{"formula": "Ti3SiC2", "sg": "P63/mmc", "case": "Ta at an interstitial site (Ta(i))", "xc": "RPBE on r2SCAN geometries", "remark": "not checked against measurements; it pushes an atom of Ti off its site", "heat of solution of Ta from bulk tantalum [eV]": 2.41}
{"formula": "reaction CuCl* → Cu* + Cl* on Al-terminated θ-CuAl2(001) precovered with 19.2 H per nm²", "case": "1.46 nm² of surface per periodic cell", "xc": "harmonic transition-state theory on r2SCAN+rVV10//rev-vdW-DF2", "remark": "the same calculation in rev-vdW-DF2 missed its lab check on clean surfaces' barriers; the barrier may be too high, as the path starts above the reactants' lowest state; the saddle has no imaginary mode on a rigid slab; the surface itself rearranges; the layer rearranges into a higher form than its reference, and a lower one may exist; the saddle is mainly another motion than the bond's breaking", "lg(k_fwd/s⁻¹) at 200 °C": 3.2, "lg(k_fwd/s⁻¹) at 300 °C": 4.8, "lg(k_fwd/s⁻¹) at 400 °C": 5.9, "decadic logarithm of the reactive sticking coefficient at 300 °C in the absence of blocking by the layer": 0.0}
{"formula": "TiSi2", "sg": "Fddd", "case": "randomly placed Ag atoms on Ti sites, 11.9 per 100 lattice sites, or 36% of the Ti sites, atoms at rest, averaged over directions", "xc": "r2SCAN + Kubo-Greenwood on PBEsol geometries", "residual resistivity ρ0 [uOhm cm]": 169, "specific residual resistivity of the defects ρ0/c [μΩ cm per % of sites]": 14}
{"formula": "GaP", "sg": "F-43m", "case": "substitutional Si on the Ga site at the Ga core of the undissociated 60° dislocation, Burgers vector 1/2⟨110⟩, line along ⟨110⟩, glide plane (111), core structure: glide set, with a 5/7 ring and a single period, one defect per 15.4 Å of line", "xc": "r²SCAN", "remark": "this method missed its lab check in Si; includes the potential of a charged line, which depends on the cell", "Eb to the dislocation (Eb > 0 attractive), EF − E_VBM = 0.22 eV [eV]": 0.40, "Eb to the dislocation (Eb > 0 attractive), EF − E_VBM = 1.11 eV [eV]": 1.23}
{"formula": "amorphous InGaZnO4 (cooled at 3 K/ps)", "case": "Ga atom (bonded to 4 O; 3.31 Å from the defect) at an O vacancy (charge +2; the missing O was bonded to 2 In and 1 Ga; nearest metals In at 2.0 Å, Ga at 2.1 Å, Ga at 2.5 Å, In at 2.7 Å and Ga at 3.3 Å)", "xc": "LAK on r2SCAN geometries", "remark": "such values missed their lab check; a learned potential made the glass", "⁷¹Ga quadrupole coupling constant (C_Q) [MHz]": 12.0}
{"formula": "In-Ga-Zn oxide (amorphous, 2:3:1 metal atomic ratio)", "case": "O atom (bonded to 2 Ga and 1 Zn; 2.62 Å from the defect) at an O vacancy (charge 0; the missing O was bonded to 1 In and 2 Ga; nearest metals In at 1.6 Å, Ga at 1.8 Å, Ga at 2.1 Å, In at 2.9 Å and In at 3.6 Å)", "xc": "r²SCAN", "remark": "not checked against measurements; a learned potential made the glass; with the core hole its sign may differ", "initial-state O 1s core-level shift (CLS) from the mean O binding energy in the defect-free film [eV]": 0.06, "initial-state ΔBE(O 1s) vs. the same atom without the defect [eV]": 0.15}
{"formula": "monoclinic HfO2", "sg": "P21/c", "case": "vacancy of O next to interstitial H, on the O site with 3 Hf neighbours at a mean 2.08 Å, net spin 1 μB at charge 0 and 0 μB at charge -1, in a metastable form at charge -1", "xc": "HSE", "remark": "one charge is never the lowest (negative U); such energies were too low in their lab check", "vertical electron photoionization energy of the defect in charge state -1 [eV]": 2.20}
{"formula": "splitting of surface-bound (CH3)2NNH2 into surface-bound CH3N(CH2)NH2 and one hydrogen adatom on iridium (111) precovered with methylcyclopentadienyl at an areal density of 1.9 nm⁻²", "case": "1.61 nm² of surface per periodic cell", "xc": "optB88-vdW//rev-vdW-DF2", "remark": "the same calculation in rev-vdW-DF2 missed its lab check on clean surfaces' barriers", "activation energy from the adsorbed reactant [eV]": 0.92}
{"formula": "Ga2SSe bilayer of GaSe-type layers in AbbA BccB stacking, the lower layer Se-Ga-Ga-S and the upper S-Ga-Ga-Se from the bottom", "case": "anion positions in capital letters, lowest atomic plane first", "xc": "rev-vdW-DF2 with spin-orbit coupling", "remark": "not checked against measurements", "calculated energy gap [eV]": 1.65}
{"formula": "wurtzite GaN", "sg": "P63mc", "case": "Mn on Ga's site next to Sc on Ga's site, charge +1, spin 3/2, about Cs symmetry, nucleus: Ga with 4 N at 1.93 to 1.97 Å, 3.19 Å from the atom with the most spin, mean of 2 alike", "xc": "HSE", "e²qQ/h for ⁶⁹Ga [MHz]": 13.4, "asymmetry parameter of the electric-field-gradient (EFG) tensor": 0.31, "Voronoi atomic spin population ρ [electrons]": 0.013, "s-projected spin magnetization within the atom's PAW sphere [electrons]": 0.005, "Np↑ − Np↓ in the atom's PAW sphere [electrons]": 0.009, "d-orbital spin population in the atom's PAW sphere [electrons]": 0.001}
{"formula": "surface-fluorinated α-Al2O3(0001), 15.3 F nm⁻²", "case": "ligand transfer F* + SiCl4 → Cl* + SiFCl3, which hands Cl to a top Al atom (originally bonded to 3 O and 3 F; already with 2 Cl in place of as many F), simulation cell with a 1.37 nm² cross-section parallel to the surface", "xc": "r2SCAN+rVV10", "remark": "not checked against measurements; a surface atom is also pulled from its site; the product has a lower form", "energy of reaction between the separated reactants and the separated products [eV]": 2.10, "desorption energy (E_des) of the gas-phase product [eV]": 0.79}
{"formula": "boundary diffusion of the substitutional-Mg/Ru-site-vacancy pair along the Σ3 (111) symmetric tilt boundary with [1-10] tilt axis in CsCl-type RuAl", "xc": "RPBE", "remark": "not checked against measurements", "E_seg relative to the same defect in bulk RuAl (negative = bound) [eV]": -1.17}
{"formula": "the reaction Ru(EtCp)(dmpd)* + O* → Ru(cyclo[C(CH2CH3)CCHCHCH])(dmpd)* + OH* on Ru(10-15) precovered with 5.9 O per nm²", "case": "1.69 nm² cell, dmpd: 2,4-dimethylpentadienyl", "xc": "r2SCAN+rVV10//rev-vdW-DF2", "remark": "the same calculation in rev-vdW-DF2 missed its lab check on clean surfaces' barriers; the barrier may be far too high, as the path may not begin at the reactant's lowest pose; the layer rearranges into a higher form than its reference, and a lower one may exist; the search may have missed a lower arrangement of the layer; the clean surface was searched harder than the layer; the clean surface's cell may differ in width; it binds differently on the clean surface", "change in transition-state energy from the clean surface, with both energies relative to the gas [eV]": 2.16}
{"formula": "m-ZrO2", "case": "substitutional Ge impurity at the Zr site adjacent to a substitutional Ta impurity at the Zr site (GeZr–TaZr), charge 0, spin 1/2, about C1 symmetry, nucleus: O with 3 Zr at 2.10 to 2.22 Å, 2.42 Å from the atom with the most spin", "xc": "HSE", "remark": "this charge is never the stable one", "oxygen-17 hyperfine interaction tensor eigenvalue closest to zero [MHz]": -30.3, "¹⁷O A-tensor eigenvalue of intermediate magnitude [MHz]": -30.3, "largest-magnitude principal value of the ¹⁷O hyperfine tensor [MHz]": -56.6, "core contribution to the ¹⁷O Fermi contact term [MHz]": 6.71}
{"formula": "HfZrO4", "sg": "Pc", "case": "substitutional Ta impurity at the Hf site adjacent to an O vacancy (TaHf–VO), polar orthorhombic phase, Hf and Zr in alternate (001) planes, charge 0, spin 1/2, on the O site with 2 Hf and 2 Zr at a mean 2.19 Å, about C1 symmetry, nucleus: Ta with 6 O at 2.03 to 2.18 Å, part of the defect and with the most spin", "xc": "DD-PBE0 on HSE06 geometries", "remark": "transition-metal guests' couplings missed their lab check; much of the isotropic part may be the PAW potential's error; the PAW potential made test molecules' isotropic parts too large; the orbital term is left out, and may be large; the isotropic part lacks core polarization", "A_iso(¹⁸¹Ta) [MHz]": -322}
{"formula": "intermediate in the aqueous cleavage of the Ti-N bond of TiF3-NH2 (a cluster model of the oxidised surface of a nitride of Ti) by HO2⁻ (keeping its O-O bond)", "case": "3 further explicit waters, etchant at 1 mol/L, a path on which the metal first binds the new group; at this point: with the bond whole and a new group other than water on the metal", "xc": "ωB97M-V/SMD//B3LYP-D4", "bond order (Wiberg) of the Ti–N linkage to the departing fragment": 0.34, "IAO partial charge of the central Ti [e]": 1.44, "q_IAO(leaving N) [e]": -0.79}
{"formula": "α-AlF3(01-12) with one added AlF3 unit", "case": "ligand transfer F* + Sn(acac)2 → acac* + SnF(acac), which hands acac to the added Al atom (originally bonded to 5 F), 1.92 nm² cell", "xc": "ωB97M-V//r2SCAN+rVV10", "remark": "not checked against measurements; the product has a lower form", "E(separated products) − E(most strongly bound state found) [eV]": 2.72}
{"formula": "surface reaction MoO2(HBr)(NH2)Br(ads) → MoO2(NH2)Br(ads) + HBr(ads) on Mo/N-terminated β-Mo2N(001)", "xc": "optB88-vdW//rev-vdW-DF2", "remark": "the same calculation in rev-vdW-DF2 missed its lab check; the program warned about an electronic state; no saddle was found on the path", "maximum energy along the proposed reaction path, relative to the adsorbed reactant [eV]": 0.30}
{"formula": "amorphous gallium zinc oxide with an atomic Ga:Zn ratio of 1:1", "case": "O atom (bonded to 3 Ga and 1 Zn; 2.51 Å from the defect) at an O vacancy (charge 0; the missing O was bonded to 1 Ga and 3 Zn; nearest metals Zn at 1.6 Å, Zn at 1.6 Å, Zn at 1.9 Å, Ga at 2.2 Å and Ga at 3.2 Å)", "xc": "r²SCAN", "remark": "not checked against measurements; a learned potential made the glass; with the core hole its sign may differ", "initial-state O 1s core-level shift (CLS) from the mean O binding energy in the defect-free film [eV]": 0.41, "initial-state ΔBE(O 1s) vs. the same atom without the defect [eV]": 0.29}
{"formula": "SiO2 on Si(001)", "case": "interstitial H (charge +1; 7.0 Å into the Si from the interface; nearest its centre are H at 0.0 Å, Si at 1.6 Å and Si at 1.6 Å) in a stack", "xc": "PBEsol on HSE06 geometries", "remark": "atoms' shifts narrowly missed their lab check; one small model of the interface", "mean initial-state Si 2p core-level shift (CLS) in binding energy due to the defect for 2 atoms at 1.6 Å from its centre [eV]": 0.94, "mean initial-state Si 2p core-level shift (CLS) in binding energy due to the defect for 3 atoms at 3.0 Å from its centre [eV]": 0.38, "mean initial-state Si 2p core-level shift (CLS) in binding energy due to the defect for 2 atoms at 3.1 Å from its centre [eV]": 0.39, "initial-state Si 2p XPS shift produced by the defect at a single atomic site 3.2 Å from its center [eV]": 0.39, "mean initial-state Si 2p core-level shift (CLS) in binding energy due to the defect for 4 atoms at 3.8 Å from its centre [eV]": 0.33, "mean initial-state Si 2p core-level shift (CLS) in binding energy due to the defect for 2 atoms at 4.0 Å from its centre [eV]": 0.33}
{"formula": "NbSi2", "sg": "P6222", "case": "cleavage on the (0001) plane, C40 structure, cut between atomic planes 2.19 Å apart, with Nb and Si outermost on both sides", "xc": "r²SCAN", "remark": "r2SCAN probably overstates the clean faces' magnetism", "energy per unit area to pull the two half-crystals rigidly apart by 0.15 Å [J/m²]": 0.170, "energy per unit area to pull the two half-crystals rigidly apart by 0.3 Å [J/m²]": 0.574, "energy per unit area to pull the two half-crystals rigidly apart by 0.45 Å [J/m²]": 1.094, "energy per unit area to pull the two half-crystals rigidly apart by 0.54 Å [J/m²]": 1.425, "energy per unit area to pull the two half-crystals rigidly apart by 0.6 Å [J/m²]": 1.646, "energy per unit area to pull the two half-crystals rigidly apart by 0.8 Å [J/m²]": 2.356}
{"formula": "OH-terminated α-cristobalite SiO2(101) with 4.9 single Si-OH groups per nm²", "case": "band of the O-H stretch of hydrogen-bonded OH bonded to Hf and Si (one mode per cell) at the reacting site before the step O-HfCl3* + MeNH2 → O-HfCl2(NHMe)* + HCl (earlier: HfCl4 binds at O-H and loses Cl as HCl), cell covering 1.6 square nanometres", "xc": "GGA-PBEsol", "remark": "not checked against measurements; rough, from few k-points", "absolute IR intensity A per cell (E ∥ surface, both directions summed) [km/mol]": 870}
{"formula": "vitreous GeSe", "case": "reaction Ge-Ge + H2S → Ge-SH + H-Ge of one molecule with one Ge-Ge bond, representative site, bond length 2.72 Å, first shell of attacked Ge: 2 Se + 1 Ge, first shell of leaving Ge: 2 Se + 2 Ge at 114°, 115°, 127° to the bond", "xc": "r2SCAN+rVV10", "remark": "a learned potential made the glass; other bonds change too; includes a lasting rearrangement of the glass", "zero-point shift in the energy of the molecular precursor state at the bond (free gas and empty glass as reference) [eV]": 0.07, "zero-point energy correction to the reaction energy (relative to the free gas and the empty glass) [eV]": 0.04}
{"formula": "wurtzite ZnO", "case": "substitutional Li impurity at the Zn site adjacent to a substitutional Li impurity at the Zn site (LiZn–LiZn), charge -1, spin 1/2, about C1 symmetry, nucleus: Zn with 4 O at 1.94 to 1.99 Å, 1.99 Å from the atom with the most spin", "xc": "r2SCAN on HSE06 geometries", "⁶⁷Zn quadrupolar coupling constant CQ [MHz]": 6.49, "Voronoi atomic spin population ρ [electrons]": 0.017}